## monoclinic hafnium oxide, Zr-In pair (Zr(Hf)–In(Hf)), charge +1, spin 1, about C1 symmetry, nucleus: Hf with 7 O at 2.07 to 2.19 Å, 3.71 Å from the atom with the most spin
HSE06 results
remark: the isotropic part lacks core polarization
smallest-magnitude principal value of the ¹⁷⁷Hf hyperfine tensor: -10.5 MHz
hafnium-177 hyperfine interaction tensor eigenvalue with the middle absolute value: -11.4 MHz
principal component of A(¹⁷⁷Hf) with the largest absolute value: -11.8 MHz

## clean Ni(111), ordered monolayer of the sulfonic acid C8H18O3S (R-SO3H → RSO3* + ½ H2, R = octyl), 3.21 × 10¹⁴ molecules/cm², 1 per cell
r2SCAN+rVV10 on rev-vdW-DF2 geometries results
remark: this kind of calculation missed its lab check; such changes were mostly too negative
coating-induced work function change: 0.22 eV

## HfSiO4 (space group I41/amd), Cu on Si's site, with the pure elements as reservoirs
HSE06 results
remark: not checked against measurements
ΔE_f(q = -3) with the Fermi energy at the VBM: 20.83 eV

## reaction Mo(CH2CHCH2)Cp(CO)2* → Mo(CH2CHCH2)(CO)2* + (Cp)* on Mo(110) precovered with 1.1 (Cp) per nm², lateral cell area: 1.75 nm²
harmonic transition-state theory on rev-vdW-DF2 results
remark: this method missed its lab check on clean surfaces' barriers; it may split as it lands; the saddle has no imaginary mode on a rigid slab; a lower path may have been missed; DFT didn't follow the whole path; may be too fast, as any rise to the separated fragments isn't counted
log10 k_fwd (s⁻¹) at 200 °C: -6.9
log10 k_fwd (s⁻¹) at 300 °C: -3.4
log10 k_fwd (s⁻¹) at 400 °C: -1.0

## amorphous 1:2:1 indium-gallium-zinc oxide, O atom (bonded to 1 In and 2 Ga; 2.84 Å from the defect) at an O vacancy holding two H (charge 0; as two H on metals; the missing O was bonded to 1 In, 1 Ga and 1 Zn; nearest metals Zn at 1.8 Å, Ga at 2.1 Å, In at 2.6 Å, Ga at 3.1 Å and Ga at 3.2 Å)
r2SCAN results
remark: not checked against measurements; a learned potential made the glass; with the core hole its sign may differ
initial-state ΔBE(O 1s) vs. the O mean in the defect-free film: 0.31 eV
initial-state oxygen 1s core-electron binding energy minus that of the same atom without the defect: -0.27 eV

## the gas-phase ligand exchange TaH3Br2 + AlH3 → TaH4Br + AlH2Br
ωB97X-D3(BJ) results
length of the newly formed Ta–H bond in the first product: 1.76 Å
Mayer bond order (MBO) of the newly formed Ta–H bond in the first product: 0.97
charge on Ta in the first product from Hirshfeld population analysis: 0.56 e
distance between the newly bonded Al and Br atoms in the second product: 2.25 Å
Mayer bond order of the second product's new aluminum–bromine bond: 1.18
Hirshfeld charge at the Al center of the second product: 0.49 e

## amorphous gallium zinc oxide with an atomic Ga:Zn ratio of 1:2, Ga atom (bonded to 4 O; 3.94 Å from the defect) at interstitial H (charge +1; as a hydroxyl; nearest metals Zn at 2.3 Å, Zn at 2.4 Å, Ga at 2.5 Å, Zn at 2.5 Å and Zn at 2.5 Å)
r2SCAN results
remark: such values missed their lab check; a learned potential made the glass; the sign means little, as η is near 1
nuclear quadrupole coupling constant C_Q of ⁷¹Ga: -7.3 MHz
quadrupole asymmetry parameter η: 0.98

## a-Si3N4 with 4.3 NH2 sites/nm² and 4.3 NH sites/nm², band of the bend of NH bonded to two Si (one mode per cell) at the reacting site before the step N-H* + SiMe3(NMe2) → N-SiMe3* + HNMe2, A_cell = 1.2 nm²
r2SCAN+rVV10 results
remark: not checked against measurements; one small patch, and a learned potential made the glass
IR band intensity per simulation cell (electric field along the surface normal): 1.5 km/mol

## the aqueous cleavage of the Zr-O bond of Zr(OH)3-OZr(OH)3 (a cluster model of ZrO2) by H2SO4, 3 further explicit waters, etchant at 1 mol/L, its parts already together, a path on which the metal first binds the new group
r2SCAN-D4/SMD//B3LYP-D4 results
remark: this method missed its lab check; in ωB97M-V/SMD it lies below a neighboring minimum, so is no barrier from that side; includes the metal's uptake of water; the metal may hold too few waters; forms with a further bridge, which can be much lower, were left out
Gibbs free energy change at 25 °C from the isolated reactants to the third transition state (transfer of hydrogen): -120.8 kJ mol⁻¹

## (2×1)-reconstructed Si(100) surface with each dimer atom capped by a single H, band of the symmetric Si-Cl stretch of Cl bonded to Si (mixed with the Si-Si stretch of Si bonded to three Cl and Si; motion of the slab's own bonds; one mode per cell) at the reacting site after the step Si-H* + SiCl4 → Si-SiCl3* + HCl, A_cell = 1.2 nm²
r2SCAN+rVV10 results
remark: the product may have lower forms
avg. bond length (stretching bonds): 2.049 Å
interatomic force constant along the bond axis, from the Cartesian Hessian: 14.5 eV/Å²

## amorphous 1:3:6 indium-gallium-zinc oxide, O atom (bonded to 1 In, 1 Ga and 1 Zn; to 1 In, 2 Ga and 1 Zn without the defect; 3.02 Å from the defect) at interstitial H (charge +1; as a hydroxyl; nearest metals Zn at 2.4 Å, Zn at 2.4 Å, Zn at 2.5 Å, Ga at 2.6 Å and Zn at 2.6 Å)
LAK on r2SCAN geometries results
remark: such values missed their lab check; a learned potential made the glass
oxygen-17 quadrupolar coupling C_Q: 3.80 MHz

## reaction Al(N(CH3)2)3* → Al(N(CH3)2)2* + N(CH3)2* on Al-terminated RuAl(100) precovered with 14.9 Al per nm², lateral cell area: 1.61 nm²
rev-vdW-DF2 results
remark: the layer is metastable
breaking Al-N bond distance at the TS: 3.39 Å
TS imaginary mode frequency with a frozen slab (absolute value): 53 cm⁻¹
q_ads(TS), net Bader charge: -1.06 e
zero-point energy correction to the forward activation energy: -0.05 eV

## β-ZrF4(100) + 1 ZrF4 unit, added Zr atom (originally bonded to 6 F) carrying 3 CF3COO (the surface has 3 F fewer), A = 1.54 nm² per surface cell
r2SCAN+rVV10 results
q_Bader(Zr): 2.85 e
sum of the Bader charges of the ligands: -2.04 e
Δz of the Zr atom (positive outward): 0.22 Å
length of the shortest bond between Zr and a surface atom: 2.09 Å
number of bonds still linking the Zr atom to the surface: 3

## C (space group Fd-3m), Si on C's site next to a vacancy of C, charge -1, spin 1/2, about C2h symmetry, nucleus: C with 4 C at 1.53 to 1.55 Å, 2.46 Å from the atom with the most spin, mean of 4 alike
HSE06 results
smallest-magnitude principal value of the ¹³C hyperfine tensor: 5.83 MHz
A(¹³C) principal value (second largest in magnitude): 5.96 MHz
¹³C hyperfine principal value A_zz (largest in magnitude): 12.2 MHz
core-polarization contribution to the ¹³C isotropic hyperfine coupling constant: -2.13 MHz

## Ge in bcc W at the Σ = 3 symmetric tilt boundary, GB plane (112), rotation axis [1-10], solute at the W site with the most free volume, 1 atom per 0.74 nm²
r2SCAN results
remark: this method missed its lab check
solute segregation energy, referenced to a substitutional site in bulk W (negative values favour segregation): -0.11 eV

## Pd substituting for one Ta atom at a depth of 4.0 Å in Al-terminated Al3Ta(110)
BEEF-vdW on rescaled rev-vdW-DF2 geometries results
remark: the same calculation in rev-vdW-DF2 missed its lab check on pure metals
substitutional formation energy E_form (Pd supplied by solid palladium, Ta removed to solid tantalum): 0.07 eV